{"formula": "SnSSe", "sg": "Cc", "case": "+1.6% uniaxial strain along [010], other dimensions held", "xc": "PBE", "effective mass of electrons [m_0]": 0.35}